DFT results

| compound | space group | method | magnetic moment [μB/atom] |
|---|---|---|---|
| Cl3CoNa | Cc | PBE | 0.00 |